DFT results

tetragonal TiNi14Ga in P4/mmm was studied in r2SCAN meta-GGA, where its states at the Fermi level per eV per atom of its element (Ti 3d) equals 0.45, its states at the Fermi level per eV per atom of its element (Ni 3d) equals 1.12, its states at the Fermi level per eV per atom of its element (Ga 4s) equals 0.035 and its states at the Fermi level per eV per atom of its element (Ga 4p) equals 0.21. KNaHfTe3 in C2/m was studied in r2SCAN+rVV10, where its volume equals 31.8 Å³ per atom.